Computed values

- Cu_Si substitutional defect at the (112) symmetric [1-10]-tilt grain boundary in C11b WSi₂, solute coverage of one atom per 0.82 nm²: DFT (r2SCAN) (remark: not checked against measurements) Δ(2γ_int) per solute atom in the Rice-Wang model, solute at its most stable site on either fracture surface (negative = embrittling) 0.74 eV, change in the Griffith work of interfacial separation due to the solute (most stable site on either fracture surface) 0.14 J m⁻², ΔE_seg,surf vs substitutional site in bulk WSi₂, most stable site on either fracture surface, negative if bound 0.23 eV